First-principles data

* Si vacancy containing 4 extra H near the interface of an amorphous SiO2 film on amorphous InGaZnO4, 1.8 Å into the amorphous SiO2 from interface 1: HSE06 (remark: one site in one model; includes a wider rearrangement of the stack; an unsure charge correction; not checked against measurements) energy gained by binding 4 separate interstitial H atoms from 4.1 Å into a-SiO2 (positive if bound), E_F at the bottom of the a-InGaZnO4 conduction band 7.69 eV